DFT results

## free-standing (100) slab of polar orthorhombic (Pca21) ZrO2 with 6 cation layers, polar axis c, 1×2 cell, bare, doped with 1 Ti for Zr per 51 Å² cell, dopants in the outermost cation layer
one-shot HSE06 on r2SCAN+rVV10 orbitals and geometries results
remark: not checked against measurements
E_sol (from rutile TiO2, releasing m-ZrO2): -0.654 eV per Ti

## wurtzite Al0.67Sc0.33N with La on 8.33% of the cation sites, (0001) film at +2% biaxial strain, one quasi-random Al28Sc16La4N48 cell
r2SCAN+rVV10 results
remark: not checked against measurements
ε11^S (static, ⊥ c): 11.50
static dielectric constant along c at fixed strain: 16.60

## Mo (110), bare, trimethylindium adsorbed on a full inhibitor layer of aniline (bound by aniline → C6H6N* + ½ H2; 2.6 per nm²), A = 1.54 nm², P = 10 Pa
transition-state theory on rev-vdW-DF2//r2SCAN+rVV10 results
remark: not checked against measurements; its electronic state is in doubt; with estimated vibrations
base-10 logarithm of the equilibrium fractional coverage of the intact adsorbate at 250 °C, without reactions: -6.8

## LaIrSi (space group P213), r2SCAN structure
r2SCAN results
ρ₀ × λ, isotropic constant electron mean free path: 33.7 ×10⁻¹⁶ Ω m²

## P42/nmc tetragonal Hf0.5Zr0.5O2, Y on 6.25% of cation sites, compensating O vacancies on 1.56% of O sites, on a (111) polar-phase template at 0% epitaxial strain, in its own energetically favored orientation, one Hf15Zr15Y2O63 quasirandom configuration
LDA results
remark: not checked against measurements
smallest pseudocubic lattice constant: 5.030 angstrom
pseudocubic lattice parameter bpc, with apc ≤ bpc ≤ cpc: 5.046 angstrom
longest edge of the pseudocubic cell: 5.110 angstrom

## amorphous InGaZnO4 of low density (5.24 g/cm³), 24 Zn atoms, defect-free, quenched sample 4
r2SCAN results
remark: not checked against measurements; a learned potential made the glass
site-to-site standard deviation of the initial-state zinc 1s core-level shift: 0.32 eV
most negative Zn 1s core-level binding-energy shift from the average (initial-state approximation): -0.42 eV
most positive initial-state Zn 1s chemical shift from the average binding energy of these zinc atoms: 0.79 eV

## the gas-phase reaction Al(tBu)3 + H2O → Al(tBu)2(OH) + isobutane
ωB97M(2)//PBE0-D3(BJ) results
remark: not checked against measurements; the reactants first form a complex; the barrier from the reactants' complex may be much higher
ΔH‡ (298 K), one step, relative to separated reactants: -15.1 kJ mol⁻¹

## Ca-on-Li substitutional defect at the 180° ferroelectric domain wall parallel to (11-20) in R3c LiNbO3, on the Y wall with the defect in charge state +1 at (0.25, 0.25, 0.25) of the paraelectric parent's rhombohedral cell, one defect every 82 Å² of wall
PBEsol on r2SCAN+rVV10 geometries results
remark: not checked against measurements; uncorrected for its images' field, which can attract the wall
binding energy between defect and domain wall, Eb > 0 for attraction: 0.026 eV
magnitude of ΔE between the domains on either side of the wall: 0.001 eV

## cyclo[CH2CH2CH2CHCH] adsorbate on the Al-terminated (110) surface of Al3Ti
optB88-vdW//rev-vdW-DF2 results
remark: the same calculation in rev-vdW-DF2 missed its lab check
Ead (negative = bound): -0.59 eV
formation energy referenced to gas-phase CH4 and H2: 4.22 eV

## gaseous Hf(OMe)3(SMe), name: (methanethiolato)trimethoxohafnium
ωB97M-V//ωB97X-D3(BJ) results
weight of S-centered 3p orbitals in the vertical-ionization hole orbital: 82 %
weight of O-centered 2p orbitals in the vertical-ionization hole orbital: 5 %
weight of H-centered 1s orbitals in the vertical-ionization hole orbital: 5 %
weight of Hf-centered 5d orbitals in the vertical-ionization hole orbital: 5 %
r.m.s. radius of the orbital that loses an electron on vertical ionisation: 1.6 angstrom

## tetragonal Pt5ZnAs (space group P4/mmm), DFT-r2SCAN optimised crystal structure
PBEsol results
average carrier speed at the Fermi level: 5.18 ×10⁵ m/s

## SrTiO3 (perovskite, 4 f.u. cell, 3 Ba in place of Sr), lowest arrangement found, (001) film clamped to the lattice of SrRuO3, space group P4mm, pseudocubic axes a ≤ b
PBEsol on r2SCAN+rVV10 geometries results
remark: this method missed its lab check; for one orientation of the dopants
optical dielectric constant ε_opt (E ∥ a): 6.32
high-frequency relative permittivity ε∞ in the b direction: 6.32
ε^∞_cc: 5.52

## H-terminated Si(001)-(2×1) under +1.5% biaxial strain, reaction Si2H6(g) + H* → SiH3* + SiH4(g) (exchange with a surface group; the molecule's Si atom gives one of its own H atoms to the leaving group, and takes the surface's) at a surface Si atom, slab model with a 2.44 nm² lateral cell
HSE06-D3(BJ)//r2SCAN+rVV10 results
remark: not checked against measurements
adsorption energy of the reactant before it reacts (negative values mean binding): -0.55 eV
ΔE_rxn from the separated reactants to the separated products: -0.39 eV
energy change from separated reactants to products still adsorbed on the surface: -0.61 eV
desorption energy of the gaseous product: 0.22 eV

## bilayer of WSSe (S-W-Se from the bottom) on MoSSe (S-Mo-Se from the bottom) midway between AbA BcB and AbA CaC stacking, stacking written from the bottom layer up, anion sites capitalized, lattice mismatch fully accommodated by strain
optB86b-vdW results
remark: not checked against measurements
potential step (top vacuum minus bottom vacuum): 1424.5 mV

## AlN(10-10) passivated with one NH2 group on every outermost Al and one H atom on every outermost N, band of the Al-N stretch of NH2 bonded to Al (mixed with the rock of NH2 bonded to Al; motion of the slab's own bonds; the higher in wavenumber of 2 such; one mode per cell) at the reacting site before the step N-H* + MoO2Cl2 → N-MoO2Cl* + HCl, computational cell 0.9 nm² in area
r2SCAN+rVV10 results
harmonic vibrational frequency: 752 cm-1

## Ni + Zn system (two neutral atoms in free space), putative electronic ground state
scalar-relativistic r2SCAN results
highest occupied orbital eigenvalue εH at 2 Å: -4.41 eV
highest occupied orbital eigenvalue εH at 2.2 Å: -4.25 eV

## S⁺ fragment ion production via e⁻ + VS2 → VS + S⁺ + 2e⁻ in the gas phase
PBE0-D3(BJ)//ωB97X-D3(BJ) results
remark: not checked against measurements
thermodynamic threshold (T = 0 K): 14.23 eV

## V_O complex with 2 N replacing 2 neighboring O, near the a-Al2O3/a-InGaZn4O7 interface, in the amorphous Al2O3, 0.2 Å away from interface 1
TASK results
remark: one site in one model; the glass itself may hold the carrier; includes a wider rearrangement of the stack; the same calculation in HSE06 missed its lab check
thermodynamic charge-state transition energy (+4/+3) measured from the valence band top of amorphous InGaZn4O7: 0.04 eV
thermodynamic charge-state transition energy (+3/+2) measured from the valence band top of amorphous InGaZn4O7: 0.60 eV
thermodynamic charge-state transition energy (+2/0) measured from the valence band top of amorphous InGaZn4O7: 0.96 eV

## a-In–Ga–Zn–O with cation ratio In:Ga:Zn = 1:3:6, O atom (of a hydroxyl; neighbours Ga at 2.01 Å (which has 4 O), Zn at 2.07 Å (4 O), In at 2.27 Å (5 O); H at 1.013 Å; 1.01 Å from the defect) at interstitial H (charge +1; as a hydroxyl; nearest metals Ga at 2.4 Å, In at 2.6 Å, In at 2.6 Å, Zn at 2.7 Å and Zn at 2.9 Å)
LAK on r2SCAN geometries results
remark: such values missed their lab check; a learned potential made the glass; the sign means little, as η is near 1
C_Q(¹⁷O): -3.99 MHz
electric field gradient asymmetry parameter: 0.98

## amorphous GaZnO_x (Ga/Zn = 1/5), Zn atom (bonded to 4 O; 3.97 Å from the defect) at an O vacancy holding one H (charge +1; as H on metal; the missing O was bonded to 1 Ga and 3 Zn; nearest metals Zn at 1.5 Å, Zn at 2.1 Å, Zn at 2.1 Å, Ga at 2.4 Å and Zn at 3.4 Å)
r2SCAN results
remark: not checked against measurements; a learned potential made the glass; without the cell's charged background, about 0.2 eV higher per unit of positive charge; with the core hole its sign may differ
initial-state ΔBE(Zn 1s) vs. the Zn mean in the defect-free film: -0.12 eV
initial-state ΔBE(Zn 1s) vs. the same atom without the defect: -0.01 eV

## fluorite-type CoSi2, Zr substitutional on Co (Zr_Co)
PBEsol results
remark: not checked against measurements
relaxation volume: 16.3 Å³
(dE_f/dε_∥)_min over orientations, (001) biaxial strain, tension positive: -458 meV/%
maximum dE_f/dε over defect orientations for biaxial tensile strain in the (001) plane: -2 meV/%
strain derivative of the defect formation energy for uniaxial stress along [100] (tensile strain positive), minimum over defect orientations: -142 meV/%
highest slope of formation energy vs. tensile strain among defect orientations, uniaxial stress along [100]: 141 meV/%

## gas-phase reaction SiHFI⁻ → SiFI + H⁻
ωB97M-V//ωB97X-D3(BJ) results
remark: not checked against measurements
energy of dissociation at 0 K: 3.51 eV

## gas-phase oxidative addition RhCp + HCl → RhHCpCl
ωB97M-V//ωB97X-D3(BJ) results
remark: this method missed its lab check on transition metals' reaction enthalpies
heat of reaction ΔH at 298 K: -170.3 kJ mol⁻¹
molar Gibbs energy change on reaction at 100 °C and a pressure of 1 bar: -119.2 kJ mol⁻¹
molar Gibbs energy change on reaction at 200 °C and a pressure of 1 bar: -105.0 kJ mol⁻¹
molar Gibbs energy change on reaction at 300 °C and a pressure of 1 bar: -90.7 kJ mol⁻¹
molar Gibbs energy change on reaction at 400 °C and a pressure of 1 bar: -76.4 kJ mol⁻¹

## one Mn atom on freestanding single-layer h-BN with an isolated B monovacancy
HSE06+rVV10 on r2SCAN+rVV10 geometries results
remark: not checked against measurements; leaving the opening costs more
through-sheet diffusion barrier from where the atom lands: 0.62 eV

## shorted metal-ferroelectric-metal structure of Pca2_1 Hf0.5Zr0.5O2(001) with W(110) as top and bottom electrodes, 8-cation-layer monodomain film, cation-ordered, sharp interfaces, bcc W electrodes strained to the film lattice, 1/2 excess N per terminal cation at the top interface, P referenced to cubic fluorite and directed toward the top electrode
RPBE on r2SCAN+rVV10 geometries results
remark: the same calculation in HSE06 missed its lab check
electron Schottky barrier height with polarization pointing away from the interface: 1.42 eV
electron barrier Φe at the interface with positive bound polarization charge: 1.65 eV
p-type Schottky barrier with polarisation pointing away from the interface: 2.74 eV
depth of the valence-band maximum below the electrode Fermi level (P toward the interface): 2.51 eV

## hexagonal InN (space group P63mc), I2-type BSF on (0001), compressed by 3% perpendicular to the plane, with the work term for that constant stress included, periodic images 50 Å apart
r2SCAN results
remark: not checked against measurements
computed band gap of the unfaulted crystal: 0.210 eV

## amorphous WO3 with 4.1 OH/nm² (model of the native oxide on W), reaction O-H* + RuO4 → O* and (RuO4·H)*, A = 1.46 nm², P = 10 Pa
transition-state theory on r2SCAN+rVV10 results
remark: this method missed its lab check on sticking probabilities; one patch of a glass that a learned potential made; the product can fall back, so it assumes a further step that takes 1 s; with estimated vibrations
lg(r_net / s⁻¹) per site, competing pathways excluded, T = 150 °C: -17.5
lg(r_net / s⁻¹) per site, competing pathways excluded, T = 250 °C: -16.4
lg(r_net / s⁻¹) per site, competing pathways excluded, T = 350 °C: -15.6
lg(r_net / s⁻¹) per site, competing pathways excluded, T = 450 °C: -15.0

## tetragonal (P42/nmc) Hf0.5Zr0.5O2 with Ce on 3.12% of the cation sites, stress-free, one quasi-random Zr16Hf15CeO64 cell
r2SCAN results
remark: the same calculation in r2SCAN+rVV10 missed its lab check
energy difference from the polar Pca2_1 phase, E − E(Pca2_1): 49.5 meV per formula unit

## Si-N hydrolysis in Si(NH2)3-N(SiH3)2 (SiN cluster model, aqueous, ethylenediamine-assisted), 1 M etchant, 3 more waters treated explicitly, associative channel
ωB97M-V/C-PCM//B3LYP-D4 results
remark: this method missed its lab check
G_rel of the reactant complex (RC) at 25 °C, with the infinitely separated reactants set to zero: 23.9 kJ mol⁻¹
first transition-state free energy with respect to infinitely separated reactants (silicon–oxygen bond formation and hydrogen transfer, 25 °C): 78.5 kJ mol⁻¹
ΔG(INT1, adduct) at 25 °C relative to separated reactants: 61.6 kJ mol⁻¹
Gibbs energy ΔG of transition state 2 (transfer of hydrogen) relative to the infinitely separated reactants at 25 °C: 78.2 kJ mol⁻¹
Gibbs free energy of the second intermediate (adduct) relative to the separated reactants at 25 °C: 7.7 kJ mol⁻¹
ΔG(separated reactants → Si-N cleavage TS3) at 25 °C: 84.2 kJ mol⁻¹

## adsorbed HBr on a hydroxylated monoclinic HfO2(-111) slab with 2.3 terminal OH, 2.3 bridging OH and 2.3 H2O per square nanometre, 0.76 intact molecules per nm²
r2SCAN+rVV10 results
remark: at best metastable, as a reacted form is lower in r2SCAN+rVV10
min. d(Br–Hf), adsorbate Br to surface Hf: 3.10 angstrom
maximum adsorption-induced Br–H bond length change: 0.008 angstrom

## cubic WN (space group Pm-3m), Au impurity, rich limits from the elemental reference phases or the onset of spontaneous vacancy formation, neglecting secondary compound phases
r2SCAN results
remark: not checked against measurements
equilibrium Ea for interstitial diffusion from the ground-state site, W-rich: 4.60 eV
equilibrium Ea for interstitial diffusion from the ground-state site, N-rich: 4.87 eV

## amorphous InGaO_x (In/Ga = 1/2), In atom (bonded to 6 O at 2.09 to 2.28 Å), pristine, quenched model 2
HSE06 on r2SCAN geometries results
remark: such values missed their lab check, which had only other elements; a learned potential made the glass
¹¹⁵In quadrupolar coupling constant C_Q: 194 MHz